First-principles data

HfIrSi (Pnma) was studied in MACE-MPA-0 (machine-learned potential), where its minimum optical phonon frequency ω_min at the Γ point (imaginary modes negative) equals 83.94 cm-1. tetragonal Ca4SbS2Cl (I4/mmm, tetragonal) was studied in PBEsol, where its minimum optical phonon frequency ω_min at the Γ point (imaginary modes negative) equals 76.77 cm-1.